r2SCAN meta-GGA predicts that an H atom (neighbours In at 1.80 Å (which has 5 O); nearest O at 2.54 and 2.76 Å) at interstitial H (charge -1; as H on metal; nearest metals In at 1.8 Å, Zn at 2.3 Å, In at 2.8 Å, Zn at 3.0 Å and Zn at 3.1 Å) in amorphous In-Ga-Zn oxide (In:Ga:Zn = 4:2:3) (remark: such values missed their lab check, which had only other elements; a learned potential made the glass; usually not the lowest form at this charge) has a quadrupolar coupling C_Q(²H) of 0.046 MHz and an asymmetry η$_{Q}$ of the quadrupole coupling tensor of 0.05.
harmonic transition-state theory on optB88-vdW//rev-vdW-DF2 predicts that the elementary step CH$_{3}$N(CH)CH$_{2}$* → CH$_{3}$NCH* + CH$_{2}$* on IrAl(110) with mixed Al/Ir termination (remark: the same calculation in rev-vdW-DF2 missed its lab check on barriers) has a lg(k$_{fwd}$/s⁻¹) at 200 °C of 1.8, a lg(k$_{fwd}$/s⁻¹) at 300 °C of 3.7, a lg(k$_{fwd}$/s⁻¹) at 400 °C of 5.0 and a log10 of the reverse rate coefficient in s⁻¹ per surface site at 300 °C, for unit coverages of the reacting species of 6.0.
harmonic transition-state theory on r2SCAN+rVV10//rev-vdW-DF2 predicts that Mo(NO)(a) → Mo(a) + NO(a) on the (110) face of molybdenum (remark: the same calculation in rev-vdW-DF2 missed its lab check on barriers) has a log10 of the reverse rate coefficient in s⁻¹ per surface site at 300 °C, for unit coverages of the reacting species of 7.3.
r2SCAN+rVV10 gives the band of the skeletal bend at La bonded to five F and three O (mixed with the antisymmetric La-F stretch of F bonded to three La; skeletal bend at La bonded to six F and two O; the lower in wavenumber of 2 such; one mode per cell) on fluorinated hexagonal La2O3(0001), with 15.0 F per nm² (cell area 1.2 nm²) (remark: not checked against measurements; one of several forms of this termination) an IR band intensity per simulation cell (electric field along the surface normal) of 4.7 km/mol.
scalar-relativistic r2SCAN predicts that a pair of neutral In and Cs atoms in vacuum (lowest electronic state found, relative to the separated-atom limit) (remark: not checked against measurements) has a pair potential V(r) at r = 2.4 Å of 1.712 eV, a pair potential V(r) at r = 2.6 Å of 0.508 eV, a pair potential V(r) at r = 2.8 Å of -0.124 eV and a pair potential V(r) at r = 3 Å of -0.428 eV.
r2SCAN meta-GGA gives an O atom (bonded to 1 In, 1 Ga and 1 Zn; 3.83 Å from the defect) at interstitial H (charge -1; as a hydroxyl; nearest metals Ga at 2.3 Å, Ga at 2.4 Å, Ga at 3.0 Å, Ga at 3.0 Å and Ga at 3.1 Å) in amorphous InGaZnO4 of low density (5.53 g/cm³) (remark: such values missed their lab check; a learned potential made the glass; metals trap two of the electrons, and in HSE06 such forms are almost never as stable as charge +1; includes a lasting rearrangement of the glass) an oxygen-17 quadrupolar coupling C_Q of -4.87 MHz and an asymmetry η$_{Q}$ of the quadrupole coupling tensor of 0.76.
rev-vdW-DF2 gives the reaction CH3CNHC* → CH3CNC* + H* on Ru(10-15) (remark: this method missed its lab check) an E$_{a}$ from the adsorbed reactant of 1.24 eV.
r2SCAN meta-GGA predicts that Hg substituting for Al at the Σ7 (321)[-111] symmetric tilt grain boundary in fcc Al (one Hg atom per 0.30 nm² of boundary, pulled along its normal at 0 K with the lateral lattice held, 52-site bicrystal 4.9 Å across at its narrowest with boundaries 14 Å apart, strain counted from the clean bicrystal's length, tension positive) has an axial stress at an applied strain of 14.25% of 7.3 GPa and an axial stress at an applied strain of 15% of 5.8 GPa.
r2SCAN+rVV10 predicts that one NO molecule in hydrogenated amorphous silicon carbonitride (SiCN:H) with 39% H (modelled as Si36N22C28H54) (at one cell's lowest site, centred 2.64 Å from the nearest atom of the undisturbed glass, closest contact N to H 2.39 Å) (remark: not checked against measurements; the glass is a bond-switching model; the search can miss sites where the gas takes an electron or reacts) has a binding energy of the dissolved species in the host (free gas as zero, negative if bound) of -0.30 eV and a ZPE correction to the solution energy of 0.02 eV.
rev-vdW-DF2//r2SCAN+rVV10 gives YCp3 adsorbed on hydroxylated α-Al2O3(0001), with 15.3 bridging OH per nm² (coverage 0.73 per nm², intact) (remark: not checked against measurements) an E$_{ad}$ (negative values indicate attraction to the surface) of -0.80 eV.
transition-state theory on ωB97M-V//r2SCAN+rVV10 gives the reaction O-[C3H9Si]* + HfCl4 → O-HfCl3* + [C3H9Si]Cl at a full inhibitor layer of (dimethylamino)trimethylsilane (bound by SiMe3(NMe2) + H* → SiC3H9* + C2H7N; 2.7 per nm²) on W native oxide, modeled as a-WO$_{3}$ with 4.1 OH/nm² (lateral cell area 1.46 nm², under 10 Pa of gas) (remark: not checked against measurements; from a constrained structure, not a true saddle; one patch of a glass that a learned potential made; with estimated vibrations) a log10 of the site-normalized net reaction rate in s⁻¹ at 150 °C, with competing channels neglected of -16.8, a log10 of the site-normalized net reaction rate in s⁻¹ at 250 °C, with competing channels neglected of -13.8 and a log10 of the site-normalized net reaction rate in s⁻¹ at 350 °C, with competing channels neglected of -11.7.
PBEsol ΔSCF on HSE06 geometries gives a Si atom (bonded to 4 O at 1.59 to 1.67 Å; 3.2 Å from the defect's centre; 1.2 Å into the amorphous SiO2 from the interface) at interstitial Hf (charge +4; 1.4 Å into the amorphous SiO2 from the interface) in a stack of monoclinic HfO2(001) on amorphous SiO2 (remark: atoms' shifts narrowly missed their lab check; one small model of the interface; includes a wider rearrangement of the stack; atoms move off their sites; the frozen core made Si's shifts 12% too large in test molecules) a Si 2p binding energy shift with respect to the same atom without the defect of 1.09 eV, a ΔE$_{B}$^initial(Si 2p) vs. the same atom without the defect of 1.13 eV and a ΔE$_{B}$^final(Si 2p), screening term only, vs. the same atom without the defect of -0.04 eV.
HSE06 (partly with r2SCAN force constants) + T-matrix and Boltzmann transport predicts that copper at an interstitial site in cubic GaAs (1E20 defects/cc, defect charge +1, free-carrier scattering off) (remark: the same calculation in r2SCAN missed its lab check on dopants that give free carriers; the defect's scattering is probably a little low; rough, as it relaxed to another structure than r2SCAN's; that move may be an artifact of one k-point) has a mean inverse phonon lifetime at 0.5 THz from defect-induced force-constant changes alone of 0.026 ns⁻¹, a mean inverse phonon lifetime at 1 THz from defect-induced force-constant changes alone of 0.61 ns⁻¹, a mean inverse phonon lifetime at 1.5 THz from defect-induced force-constant changes alone of 8.7 ns⁻¹, a mean inverse phonon lifetime at 2 THz from defect-induced force-constant changes alone of 73 ns⁻¹, a mean inverse phonon lifetime at 3 THz from defect-induced force-constant changes alone of 20 ns⁻¹ and a mean inverse phonon lifetime at 4 THz from defect-induced force-constant changes alone of 13 ns⁻¹.
r2SCAN+rVV10 predicts that orthorhombic HfO$_{2}$ (Pbcn, nonpolar) doped with 6.25 cation% Y and 3.12 anion% F (zero stress, one Hf$_{30}$Y$_{2}$O$_{62}$F$_{2}$ special quasirandom structure (SQS)) has an effective coordination number of yttrium of 5.9, an average bond length of Y of 2.221 Å, an effective coordination number of hafnium of 5.8, an average bond length of Hf of 2.081 Å, an effective coordination number of oxygen of 2.9 and an average bond length of O of 2.084 Å.
r2SCAN meta-GGA predicts that an O atom (bonded to 3 Ga; 3.61 Å from the defect) at an O vacancy holding one H (charge -1; as H on metal; the missing O was bonded to 3 Ga; nearest metals Ga at 1.1 Å, Ga at 1.6 Å, Ga at 2.5 Å, Ga at 3.1 Å and Ga at 3.4 Å) in amorphous Ga2O3 (remark: not checked against measurements; a learned potential made the glass; metals trap two of the electrons, and in HSE06 such forms are almost never as stable as charge +1; without the cell's charged background, about 0.2 eV higher per unit of positive charge; with the core hole its sign may differ) has an initial-state oxygen 1s core-electron binding energy minus its mean value in the film without defects of -0.06 eV and an initial-state O 1s core-level binding energy shift relative to the same atom in the defect-free structure of 0.11 eV.
HSE06 on r2SCAN geometries gives P-site-doped InP (F-43m) with 6.1×10²⁰ S atoms per cm³ (3.12% of that sublattice) (neutral dopant repeated periodically, cell clamped at the dopant-free r2SCAN+rVV10 lattice, SO coupling ignored) (remark: this method missed its lab check; the sampled k-points may miss some valleys) an electron optical mass of 0.273 m₀ and a bare plasma frequency ω$_{p}$ of 1.76 eV.
a collision-limit estimate on ωB97M-V//PBE0-D3(BJ) predicts that the gas-phase reaction Hf(vinyl)4 → Hf(vinyl)3 + vinyl (remark: not checked against measurements) has an upper-limit estimate of log10(k$_{∞}$ / s⁻¹) at T = 200 °C of -20.3, an upper-limit estimate of log10(k$_{∞}$ / s⁻¹) at T = 300 °C of -13.4 and an upper-limit estimate of log10(k$_{∞}$ / s⁻¹) at T = 400 °C of -8.5.
LAK + Boltzmann transport with a constant mean free path gives YPtAl (Pnma) (after r2SCAN structural relaxation, unit cell with b < a < c) (remark: the same calculation in r2SCAN missed its lab check; the mean Hall coefficient's sign depends on the scattering that is assumed) a 295 K ordinary Hall coeff. (low field, B along a, − for electrons, + for holes) of -1.35 ×10⁻¹⁰ m³/C, a low-field ordinary Hall constant at 295 K for a field applied along the b direction (positive if hole-like) of -4.54 ×10⁻¹⁰ m³/C, an ordinary Hall resistivity per unit field ρ$_{H}$/B at 295 K for weak B along c (negative for electron-like conduction) of 2.71 ×10⁻¹⁰ m³/C and a low-field ordinary Hall constant at 295 K, averaged over field directions (positive if hole-like) of -1.06 ×10⁻¹⁰ m³/C.
RPBE + a Boltzmann size-effect model predicts that Ni2ZrAl (Fm-3m) ((111) top surface, current in that plane and perpendicular to [10-1], single crystal with fully diffuse surfaces) (remark: not checked against measurements; its bulk resistivity comes from a calculation that missed its lab check; the lattice has imaginary phonons at 295 K in one or more functionals) has an electrical resistivity at T = 295 K for a square cross-section interconnect line with 5 nm width of 81.2 micro-ohm cm, an electrical resistivity at T = 295 K for a square cross-section interconnect line with 10 nm width of 69.7 micro-ohm cm and an electrical resistivity at T = 295 K for a square cross-section interconnect line with 20 nm width of 64.3 micro-ohm cm.
ωB97M-V//ωB97X-D3(BJ) gives the gas-phase ion-pair formation e⁻ + ScHEt2 → ScEt2⁺ (rearranged) + H⁻ + e⁻ (remark: not checked against measurements) a minimum energy thermochemically required for the reaction at 0 K of 7.78 eV.
RPBE + dilute-defect thermodynamics predicts that ZrSi (Cmcm) (Zr excess of 0.2 at.%) (remark: the same calculation in r2SCAN missed its lab check on diffusion in compounds) has an effective diffusion activation energy along [100] at 300 °C, Si vacancy mechanism, sum of formation and migration energies of 3.91 eV, an apparent a-axis diffusion activation energy at 300 °C, Zr antisite–vacancy complex mechanism, formation plus migration of 3.72 eV, an effective diffusion activation energy parallel to a at 300 °C, divacancy mechanism, including formation and migration terms of 5.54 eV and an E$_{a}$,eff(Si_i, ∥a, 300 °C), formation plus migration of 7.53 eV.
r2SCAN + T-matrix and Boltzmann transport predicts that tungsten on the tin site in rutile SnO$_{2}$ (P4$_{2}$/mnm) (1E20 defects/cc, defect charge +2, free-carrier scattering off) (remark: this method missed its lab check on dopants that give free carriers; the defect's scattering is probably a little low; the change in the bonds probably reaches beyond the atoms calculated) has an average inverse relaxation time for phonon-defect scattering at 1.5 THz of 1.9 ns⁻¹, an average inverse relaxation time for phonon-defect scattering at 2 THz of 27 ns⁻¹, an average inverse relaxation time for phonon-defect scattering at 3 THz of 80 ns⁻¹, an average inverse relaxation time for phonon-defect scattering at 4 THz of 72 ns⁻¹, an average inverse relaxation time for phonon-defect scattering at 6 THz of 68 ns⁻¹ and an average inverse relaxation time for phonon-defect scattering at 8 THz of 130 ns⁻¹.
DLPNO-CCSD(T)/CBS//B3LYP-D4 plus ωB97M-V/SMD solvation predicts that the aqueous cleavage of the Si-N bond of SiF3-NH2 (a cluster model of silicon nitride) by OH⁻ (3 further explicit waters, etchant at 1 mol/L, associative path) (remark: this method missed its lab check; ωB97M-V's Si-N barriers are far below those from measured etch rates) has an effective activation Gibbs energy at 25 °C (maximum rise above the lowest preceding minimum, reactants included) of 43.1 kJ mol⁻¹ and a per-bond log10 TST rate (rate in s⁻¹) for 1 M etchant at T = 25 °C of 5.2.
r2SCAN on r2SCAN+rVV10 geometries predicts that a C atom (bonded to 3 H and N; one of 2 alike) of intact adsorbed SiMe3(NMe2) on Si(100)-(2×1) with the dangling bond of every dimer atom saturated by one F (coverage 0.85 × 10¹⁴ cm⁻²) has a Bader charge on C in the ground state of 0.26 e, a Bader charge of C with the core hole (hole charge included) of -0.81 e and a Bader electrons gained by the adsorbate upon core-hole creation (overestimates the charge transfer) of 0.15.
rev-vdW-DF2//r2SCAN+rVV10 gives the etch reaction ZrF4(s) + 4 Hhfac(g) → Zr(hfac)4(g) + 4 HF(g) of bulk ZrF4 (C2/c) (remark: only r2SCAN+rVV10 has a lab check's verdict) a ΔE$_{rxn}$ per atom removed (overall reaction) of 1.69 eV.
optB88-vdW//rev-vdW-DF2 gives NbBr$_{5}$* + Si* → NbBr$_{4}$* + SiBr* on Si-terminated NbSi$_{2}$(10$\bar{1}$2) (remark: the same calculation in rev-vdW-DF2 missed its lab check; further bonds break past the saddle) an E$_{TS}$ − E$_{IS}$, with the reactants adsorbed separately as the initial state of 0.51 eV.
vdW-DF2 gives atomic O/Cu(111), clean surface (coverage of 1.14 × 10¹⁴ cm⁻²) a shortest adsorbate–surface O–Cu distance of 1.92 Å.
r2SCAN+rVV10//PBE0-D3(BJ) gives the gas-phase reaction AlH(CH3)Cl → AlCl + CH4 (remark: the same calculation in ωB97M-V missed its lab check on main-group barriers) an enthalpy of activation at 298 K for a single step of 313.3 kJ mol⁻¹.
ωB97M-V/SMD//B3LYP-D4 gives the wet-etch step in which liquid water breaks the SiF$_{2}$-Si bond on a Si(100)-like edge of the H-capped Si10 cage (neat H₂O, associative path, 3 added explicit H₂O) (remark: this method missed its lab check) an E$_{elec}$(PC) rel. to isolated reactants of -123.0 kJ mol⁻¹.
rev-vdW-DF2//r2SCAN+rVV10 gives the reaction AsH3(g) → AsH2* + H* (dissociative adsorption) at two neighbouring rebonded atoms at a step's foot (bare Ge and bare Ge) on otherwise H-terminated Si(001)-(2×1) with rebonded SB steps (4.73 nm² surface cell) (remark: not checked against measurements) a ΔE$_{ads}$ before reaction (negative if bound) of -0.78 eV and a reaction energy relative to the separated reactants of -2.05 eV.
r2SCAN+rVV10//rev-vdW-DF2 predicts that CF$_{2}$O* dissociation to CF$_{2}$* + O* at the (211) surface of iridium (remark: the same calculation in rev-vdW-DF2 missed its lab check) has an E$_{a}$ from the adsorbed reactant of 0.81 eV and an apparent activation barrier, referenced to the gas-phase reactant of -0.51 eV.
DFT (PBEsol) gives C54 TiSi$_{2}$ with Ti substituted on Si sites at the (113) twin boundary (one antisite atom per 0.72 nm², with a the shortest axis and c the longest) (remark: not checked against measurements) a min E$_{seg}$ vs. substitutional solute in bulk TiSi$_{2}$ (E$_{seg}$ < 0: segregation favored) of -1.79 eV.